First-principles data

compound	system	theory	remark	thermochemical threshold at 0 K [eV]
the gas-phase dissociative electron attachment e⁻ + Ta(O)Me2 → TaMe2⁻ + O	-	B2GP-PLYP-D3(BJ)//ωB97X-D3(BJ)	not checked against measurements; a ground state's spin is unsure; spin-contaminated	8.03
electron-induced heterolytic cleavage CuHCl → CuCl⁺ + H⁻ in the gas phase	-	PBE0-D3(BJ)//ωB97X-D3(BJ)	not checked against measurements	10.84
gas-phase dissociative ionization e⁻ + ZrEtCl3 → ZrEtCl2 + Cl⁺ + 2 e⁻	-	CCSD(T)//ωB97X-D3(BJ)	not checked against measurements	18.00
gas-phase ion-pair formation e⁻ + CH2NMe2 → NMe2⁺ + CH2⁻ + e⁻	parent molecule: dimethylaminomethyl radical	CCSD(T)//ωB97X-D3(BJ)	not checked against measurements; a ground state's spin is unsure; the ion is taken intact, though it has a lower isomer	12.39
gas-phase dissociative electron attachment e⁻ + Si(NEt2)(OMe)2 → Si(OMe)2 + NEt2⁻	-	B2GP-PLYP-D3(BJ)//ωB97X-D3(BJ)	not checked against measurements	1.27
electron-induced heterolytic cleavage NbO2Cl → NbO2⁺ + Cl⁻ in the gas phase	-	B2GP-PLYP-D3(BJ)//ωB97X-D3(BJ)	not checked against measurements	8.91
ion-pair dissociation of gaseous Ge(SH) into Ge⁺ and SH⁻ by electron impact	-	B2GP-PLYP-D3(BJ)//ωB97X-D3(BJ)	not checked against measurements	8.86
gas-phase dissociative ionization e⁻ + Rh(allyl)(CO)2 → Rh(allyl)(CO)⁺ + CO + 2 e⁻	-	B2GP-PLYP-D3(BJ)//ωB97X-D3(BJ)	not checked against measurements	9.70